First-principles data

## SrPdP6 (space group C2/m)
WC results
remark: doubtful: the gap is so narrow that the bands may be inverted
hole mass (harmonic mean over directions): 0.365 m_e

## RbMgLiTe2 (space group I-4m2)
GGA-PBEsol results
hole mass (harmonic mean over directions): 0.753 m_e

## COSe (space group R3m), (10-10) biaxial strain, ε = +1.5%
LDA results
remark: doubtful
hole mass (harmonic mean over directions): 1.929 m_e

## LaFCl2 (space group R3m), [1-100] axis strained by +1.5%, remaining dimensions unchanged
vdW-DF2 results
hole mass (harmonic mean over directions): 1.195 m_e
energy relative to the unstrained cell: 1.301 meV/atom
uniaxial stress, positive in tension: 1.393 GPa

## Al2SSe2 (space group I41md), at a pressure of 2 GPa
TM results
hole mass (harmonic mean over directions): 0.472 m_e

## TaNb2VO10 (space group Cm), at a pressure of 8 GPa
GGA-PBEsol results
hole mass (harmonic mean over directions): 1.780 m_e

## Ba2LuTaO6 (space group P4/mmm)
r²SCAN results
remark: doubtful
hole mass (harmonic mean over directions): 0.792 m_e

## double perovskite Ba2YNbO6, (001) biaxial strain, ε = +2.4%
GGA-PBEsol results
remark: doubtful
hole mass (harmonic mean over directions): 1.442 m_e

## C4H5N3O2 (space group P1), -1.5% [100] uniaxial strain
r²SCAN+rVV10 results
hole mass (harmonic mean over directions): 1.550 m_e

## BaNiTe2O8 (space group R-3)
MS0 results
hole mass (harmonic mean over directions): 1.855 m_e
largest spin moment on one atom: 1.690 μB

## ZnTlN3O6 (space group R3)
GGA-PBEsol results
remark: doubtful
hole mass (harmonic mean over directions): 1.476 m_e

## BaMg2Si2O7 (space group C2/c), +2% uniaxial strain along [100], other dimensions held
GGA-PBEsol results
hole mass (harmonic mean over directions): 5.602 m_e
energy relative to the unstrained cell: 1.393 meV/atom
uniaxial stress, positive in tension: 1.624 GPa

## CdBe2S2Se (space group R3m)
r²SCAN-L results
hole mass (harmonic mean over directions): 0.514 m_e

## C7H6N2 (space group P21), at a pressure of 1.5 GPa
HSE06+D3 results
remark: doubtful
hole mass (harmonic mean over directions): 4.614 m_e

## hexagonal CdTe
LDA results
hole mass (harmonic mean over directions): 0.167 m_e
experiment: CdTe (zincblende, F-43m): hole mass 0.66 m_e (77 K)

## C (space group C2/m), -0.5% [100] uniaxial strain
mBJ results
hole mass (harmonic mean over directions): 0.535 m_e
experiment: unstrained C (diamond, Fd-3m): hole mass 0.75 m_e (298 K)